Simulation summary

LDA gives epsilon-GaTe (space group P-6m2) a Voigt–Reuss–Hill shear modulus of 17.25 GPa, a Young's modulus E in the Hill approximation of 42.82 GPa, a C11 of 80.34 GPa, a C12 of 23.32 GPa and a C13 of 11.83 GPa.